Calculated properties

We ran r2SCAN+rVV10 on RuO4 on p(2×1)-O/W(110), 0.5 ML O in threefold hollows (adsorbed as the whole molecule, 0.88 per square nanometre) (remark: at best metastable, as a reacted form is lower in r2SCAN+rVV10) and found that its shortest bond from adsorbate O to surface W is 1.89 Å and its largest change in Ru-O bond length on adsorption is 0.286 Å.